Computed values

At the rev-vdW-DF2 level, rhombohedral BiV3Sb in No. 166 (remark: doubtful: it includes the strain energy of another functional's geometry) shows a ΔE_mix vs. R-3m V3Sb2 and R-3m V3Bi2 of 20.36 meV/atom.
At the SCAN level, V6BiSb3 in R3m (remark: doubtful: it includes the strain energy of another functional's geometry) shows a ΔE_mix vs. R-3m V3Sb2 and R-3m V3Bi2 of 15.42 meV/atom.